Simulation summary

Q: What does r²SCAN give for cation-ordered rocksalt NbLi₃O₄ (remark: signs depend on the cell's orientation)?
A: The piezoelectric stress coefficient (e14) is -0.05 C/m².

Task: estimate the r2SCAN+rVV10 and r2SCAN result for I-WCu₂Se₄ (remark: signs depend on the cell's orientation).
Answer: piezoelectric stress coefficient (e14) -0.06 C/m² and piezoelectric stress coefficient (e36) 0.05 C/m²

Task: estimate the r²SCAN result for CuSm₃SiS₇ (P6₃) (remark: signs depend on the cell's orientation).
Answer: piezoelectric stress coefficient (e14) -0.08 C/m², piezoelectric stress coefficient (e15) -0.25 C/m², piezoelectric stress coefficient (e31) -0.42 C/m² and piezoelectric stress coefficient (e33) 0.92 C/m²

Task: estimate the r²SCAN result for CdCu₂GeSe₂S₂ (C2) (remark: signs depend on the cell's orientation).
Answer: piezoelectric stress coefficient (e14) -0.02 C/m², piezoelectric stress coefficient (e16) 0.11 C/m², piezoelectric stress coefficient (e21) 0.15 C/m², piezoelectric stress coefficient (e22) 0.03 C/m², piezoelectric stress coefficient (e23) -0.14 C/m² and piezoelectric stress coefficient (e25) -0.07 C/m²

Q: What does r2SCAN+rVV10 and r2SCAN give for SiNF (Pmn2₁) (remark: signs depend on the cell's orientation)?
A: The piezoelectric stress coefficient (e15) is 0.04 C/m², the piezoelectric stress coefficient (e24) is 0.03 C/m², the piezoelectric stress coefficient (e31) is 0.16 C/m², the piezoelectric stress coefficient (e32) is -0.10 C/m² and the piezoelectric stress coefficient (e33) is 0.25 C/m².

Task: estimate the r²SCAN result for LiAlSi₂O₆·H₂O (P1) (remark: signs depend on the cell's orientation).
Answer: piezoelectric stress coefficient (e31) -0.04 C/m², piezoelectric stress coefficient (e32) 0.13 C/m², piezoelectric stress coefficient (e33) -0.02 C/m², piezoelectric stress coefficient (e34) -0.02 C/m², piezoelectric stress coefficient (e35) -0.04 C/m² and piezoelectric stress coefficient (e36) 0.10 C/m²

Task: estimate the r2SCAN+rVV10 and r2SCAN result for Bi₅AgS₈ (F4̄3m) (remark: signs depend on the cell's orientation).
Answer: piezoelectric stress coefficient (e14) 0.09 C/m²

Q: What does r²SCAN give for Zn₄SiS₆ (Cc) (remark: signs depend on the cell's orientation)?
A: The piezoelectric stress coefficient (e31) is -0.05 C/m², the piezoelectric stress coefficient (e32) is -0.10 C/m², the piezoelectric stress coefficient (e33) is 0.17 C/m² and the piezoelectric stress coefficient (e35) is 0.03 C/m².

Q: What does r2SCAN+U and HSE06 give for V₂FeSe₄ (Cm) (remark: signs depend on the cell's orientation)?
A: The piezoelectric stress coefficient (e21) is -0.01 C/m², the piezoelectric stress coefficient (e22) is -0.15 C/m², the piezoelectric stress coefficient (e23) is 0.03 C/m², the piezoelectric stress coefficient (e24) is 0.13 C/m², the piezoelectric stress coefficient (e25) is 0.05 C/m² and the piezoelectric stress coefficient (e26) is 0.01 C/m².

Task: estimate the r²SCAN result for ErPtSb (F-43m) (remark: signs depend on the cell's orientation).
Answer: piezoelectric stress coefficient (e14) 0.36 C/m²

Q: What does r2SCAN+rVV10 and r2SCAN give for SbSeS₅ (P1) (remark: signs depend on the cell's orientation)?
A: The piezoelectric stress coefficient (e21) is -0.08 C/m², the piezoelectric stress coefficient (e22) is -0.13 C/m², the piezoelectric stress coefficient (e23) is -0.14 C/m², the piezoelectric stress coefficient (e24) is -0.09 C/m², the piezoelectric stress coefficient (e25) is 0.05 C/m² and the piezoelectric stress coefficient (e26) is 0.03 C/m².

Q: What does r2SCAN+U and HSE06 give for GaFeNiO₄ (P4₁22) (remark: signs depend on the cell's orientation)?
A: The piezoelectric stress coefficient (e14) is 0.00 C/m².

Task: estimate the r2SCAN+rVV10 and r2SCAN result for Ga₂MgTe₃Se (P1) (remark: signs depend on the cell's orientation).
Answer: piezoelectric stress coefficient (e31) -0.01 C/m², piezoelectric stress coefficient (e32) -0.02 C/m², piezoelectric stress coefficient (e33) -0.01 C/m², piezoelectric stress coefficient (e34) 0.03 C/m², piezoelectric stress coefficient (e35) 0.02 C/m² and piezoelectric stress coefficient (e36) -0.12 C/m²

Q: What does r²SCAN give for Ag2BeSnS4 (I-4) (remark: signs depend on the cell's orientation)?
A: The piezoelectric stress coefficient (e14) is 0.35 C/m², the piezoelectric stress coefficient (e15) is -0.01 C/m², the piezoelectric stress coefficient (e31) is 0.06 C/m² and the piezoelectric stress coefficient (e36) is 0.11 C/m².

Q: What does r²SCAN give for TiZr₃Pb₄O₁₂ (P1) (remark: signs depend on the cell's orientation)?
A: The piezoelectric stress coefficient (e21) is 2.46 C/m², the piezoelectric stress coefficient (e22) is 4.84 C/m², the piezoelectric stress coefficient (e23) is 2.74 C/m², the piezoelectric stress coefficient (e24) is 1.11 C/m², the piezoelectric stress coefficient (e25) is 0.64 C/m² and the piezoelectric stress coefficient (e26) is -0.46 C/m².

Q: What does r²SCAN give for Zn2OSe (I-42d) (remark: signs depend on the cell's orientation)?
A: The piezoelectric stress coefficient (e14) is -0.34 C/m² and the piezoelectric stress coefficient (e36) is -0.28 C/m².

Task: estimate the r2SCAN+rVV10 and r2SCAN result for Ba₂SiSe₅ (Cm) (remark: signs depend on the cell's orientation).
Answer: piezoelectric stress coefficient (e11) 0.21 C/m², piezoelectric stress coefficient (e12) 0.12 C/m², piezoelectric stress coefficient (e13) 0.21 C/m², piezoelectric stress coefficient (e15) -0.13 C/m², piezoelectric stress coefficient (e24) -0.26 C/m² and piezoelectric stress coefficient (e26) -0.45 C/m²

Task: estimate the r2SCAN+rVV10 and r2SCAN result for SnBSe₃ (P1) (remark: signs depend on the cell's orientation).
Answer: piezoelectric stress coefficient (e31) 0.54 C/m², piezoelectric stress coefficient (e32) -0.09 C/m², piezoelectric stress coefficient (e33) 0.20 C/m², piezoelectric stress coefficient (e34) 0.01 C/m², piezoelectric stress coefficient (e35) 0.58 C/m² and piezoelectric stress coefficient (e36) -0.18 C/m²

Task: estimate the r²SCAN result for defect chalcopyrite CdGa2S4 (I-4) (remark: signs depend on the cell's orientation).
Answer: piezoelectric stress coefficient (e14) 0.20 C/m², piezoelectric stress coefficient (e15) -0.08 C/m², piezoelectric stress coefficient (e31) -0.05 C/m² and piezoelectric stress coefficient (e36) 0.24 C/m²

Q: What does r²SCAN give for Ga₂Se₂S (Cc) (remark: signs depend on the cell's orientation)?
A: The piezoelectric stress coefficient (e31) is -0.09 C/m², the piezoelectric stress coefficient (e32) is -0.17 C/m², the piezoelectric stress coefficient (e33) is 0.22 C/m² and the piezoelectric stress coefficient (e35) is -0.08 C/m².

Q: What does r2SCAN+U and HSE06 give for Bi2FeCrO6 (R3) (remark: signs depend on the cell's orientation)?
A: The piezoelectric stress coefficient (e11) is -0.45 C/m², the piezoelectric stress coefficient (e14) is 0.09 C/m², the piezoelectric stress coefficient (e15) is 2.83 C/m², the piezoelectric stress coefficient (e22) is 1.42 C/m², the piezoelectric stress coefficient (e31) is 2.36 C/m² and the piezoelectric stress coefficient (e33) is 3.37 C/m².

Task: estimate the r2SCAN and HSE06 result for VCr₂S₄ (Cm) (remark: signs depend on the cell's orientation).
Answer: piezoelectric stress coefficient (e31) 0.04 C/m², piezoelectric stress coefficient (e32) 0.13 C/m², piezoelectric stress coefficient (e33) -0.66 C/m² and piezoelectric stress coefficient (e35) -0.10 C/m²

Q: What does r2SCAN+rVV10 and r2SCAN give for ZnIn2TeSe3 (P1) (remark: signs depend on the cell's orientation)?
A: The piezoelectric stress coefficient (e21) is 0.03 C/m², the piezoelectric stress coefficient (e22) is 0.03 C/m², the piezoelectric stress coefficient (e23) is 0.02 C/m², the piezoelectric stress coefficient (e24) is -0.09 C/m², the piezoelectric stress coefficient (e25) is -0.17 C/m² and the piezoelectric stress coefficient (e26) is 0.02 C/m².

Q: What does r2SCAN+U+rVV10 and HSE06 give for Mn2VO9 (P21) (remark: signs depend on the cell's orientation)?
A: The piezoelectric stress coefficient (e14) is -0.07 C/m², the piezoelectric stress coefficient (e16) is 0.35 C/m², the piezoelectric stress coefficient (e21) is 0.11 C/m², the piezoelectric stress coefficient (e22) is 0.29 C/m², the piezoelectric stress coefficient (e23) is 0.16 C/m² and the piezoelectric stress coefficient (e25) is -0.02 C/m².

Task: estimate the r2SCAN+rVV10 and r2SCAN result for CuAu-ordered AlInAs₂ (P4̄m2) (remark: signs depend on the cell's orientation).
Answer: piezoelectric stress coefficient (e15) 0.04 C/m² and piezoelectric stress coefficient (e31) 0.03 C/m²

Task: estimate the r²SCAN result for InPd₂Zr₂Sb (I4̄2d) (remark: signs depend on the cell's orientation).
Answer: piezoelectric stress coefficient (e14) -0.10 C/m² and piezoelectric stress coefficient (e36) -0.09 C/m²

Q: What does r²SCAN give for Ga₄GeS₇ (Pc) (remark: signs depend on the cell's orientation)?
A: The piezoelectric stress coefficient (e31) is 0.19 C/m², the piezoelectric stress coefficient (e32) is 0.12 C/m², the piezoelectric stress coefficient (e33) is 0.17 C/m² and the piezoelectric stress coefficient (e35) is 0.07 C/m².

Q: What does r²SCAN give for Ru₂AsP₃ (Pm) (remark: signs depend on the cell's orientation)?
A: The piezoelectric stress coefficient (e31) is -0.08 C/m², the piezoelectric stress coefficient (e32) is -0.08 C/m², the piezoelectric stress coefficient (e33) is -0.09 C/m² and the piezoelectric stress coefficient (e35) is 0.00 C/m².

Task: estimate the r²SCAN result for HgCu₂SiTeS₃ (Cm) (remark: signs depend on the cell's orientation).
Answer: piezoelectric stress coefficient (e11) -0.10 C/m², piezoelectric stress coefficient (e12) -0.11 C/m², piezoelectric stress coefficient (e13) -0.15 C/m², piezoelectric stress coefficient (e15) 0.32 C/m², piezoelectric stress coefficient (e24) -0.83 C/m² and piezoelectric stress coefficient (e26) 0.00 C/m²

Q: What does r2SCAN+U and HSE06 give for TaMnMg₂O₆ (P1) (remark: signs depend on the cell's orientation)?
A: The piezoelectric stress coefficient (e11) is 0.00 C/m², the piezoelectric stress coefficient (e12) is 0.06 C/m², the piezoelectric stress coefficient (e13) is -0.17 C/m², the piezoelectric stress coefficient (e14) is 0.28 C/m², the piezoelectric stress coefficient (e15) is -0.14 C/m² and the piezoelectric stress coefficient (e16) is -0.17 C/m².

Q: What does r²SCAN give for TiHfO₄ (P1) (remark: signs depend on the cell's orientation)?
A: The piezoelectric stress coefficient (e21) is 0.52 C/m², the piezoelectric stress coefficient (e22) is 1.15 C/m², the piezoelectric stress coefficient (e23) is 0.67 C/m², the piezoelectric stress coefficient (e24) is 0.01 C/m², the piezoelectric stress coefficient (e25) is -0.03 C/m² and the piezoelectric stress coefficient (e26) is -0.12 C/m².

Task: estimate the r²SCAN result for ZnO (remark: signs depend on the cell's orientation).
Answer: piezoelectric stress coefficient (e15) -0.50 C/m², piezoelectric stress coefficient (e31) -0.65 C/m² and piezoelectric stress coefficient (e33) 1.29 C/m²
When it is measured, the piezoelectric coefficient e15 is -0.48 C/m² (wurtzite), the piezoelectric coefficient e31 is -0.573 C/m² (wurtzite) and the piezoelectric coefficient e33 is 1.32 C/m² (wurtzite).